How well do first-principles methods describe perovskite YScO3?

Density: calculated: r²SCAN+U+rVV10 4.97 g/cm³; PBEsol 4.994 g/cm³; PBE0 4.95 g/cm³; PBE 4.826 g/cm³; r2SCAN 4.93 g/cm³; r²SCAN+rVV10 4.97 g/cm³; r²SCANh 4.96 g/cm³; r²SCAN0 4.99 g/cm³; HSE06 4.95 g/cm³ | lab: 4.931 g/cm³ (perovskite, from unit-cell volume)